Q: What does DFT-HSE06 give for Hf2Cr3Mn in R-3m (+1.2% uniaxial strain along [11-20]) (remark: without LO-TO splitting)?
A: The highest phonon wavenumber at q = 0 (without LO–TO splitting) is 350 cm⁻¹.

Q: What does DFT-r2SCAN give for YSc3S8 in P1?
A: The hole effective mass m_h* harmonically averaged over directions is 0.877 m_0, the ω_max(Γ) of the simulation cell is 525.7 cm⁻¹ and the enthalpy of mixing ΔH_mix from the C2/m end members YS₂ and ScS₂ is 11.36 meV per atom.

Q: What does PET-OMAD-S (machine-learned potential) give for S2 Si1 in P3₂21, trigonal (under 1.5 GPa)?
A: The wavenumber of the lowest-lying optical phonon at the Brillouin zone centre (negative if imaginary) is 85.54 cm⁻¹.

Task: estimate the DFT-r2SCAN result for Al2 Ca1 Zn1 in R-3m, rhombohedral.
Answer: density 3.008 g cm⁻³, mean distance to the closest neighbouring atom 2.724 Å, unit cell dimension a 4.248 Å, c-axis lattice parameter 16.89 Å and mean bond length between the Al site and its 3 nearest neighbours 2.558 Å

Q: What does r2SCAN+D3(BJ) give for PF3 in Ama2?
A: The wavenumber of the lowest-lying optical phonon at the Brillouin zone centre (negative if imaginary) is 28.28 cm⁻¹.

Q: What does DFT-PBEsol give for Al1 In1 La1 Y1 in Imm2, orthorhombic?
A: The cell volume per atom is 26 Å^3/atom.

Task: estimate the PET-OMat-S (machine-learned potential) result for Rh3PtB4 in C222 (remark: doubtful: the cell and its end members may not have kept one structure).
Answer: enthalpy of mixing ΔH_mix from the I4/mmm end members PtB and RhB 16.27 meV per atom

Q: What does DFT-r2SCAN give for C2 Ta1 V1 in P4/mmm, tetragonal?
A: The density is 10.44 g cm⁻³, the mean distance to the closest neighbouring atom is 2.162 Å, the mean bond length at the Ta site for 6-fold coordination is 2.167 Å and the mean bond length at the V site for 6-fold coordination is 2.167 Å.

Task: estimate the DFT-PBEsol result for TiNiCu2 in P4/nmm.
Answer: wavenumber of the lowest-lying optical phonon at the Brillouin zone centre (negative if imaginary) 95.74 cm⁻¹

Task: estimate the DFT-HSE06 result for TaMo4 in I4/m (+1.2% biaxial strain in the (001) plane).
Answer: wavenumber of the lowest-lying optical phonon at the Brillouin zone centre (negative if imaginary) 152.7 cm⁻¹

Task: estimate the DFT-r2SCAN result for Cu1 Sn1 Y1 in P6₃mc, hexagonal (remark: without LO-TO splitting).
Answer: highest phonon wavenumber at q = 0 (without LO–TO splitting) 195 cm⁻¹

Q: What does LAK give for zinc-blende GaSb in F-43m (+1.6% biaxial strain in the (111) plane)?
A: The cell volume per atom is 31 Å^3/atom.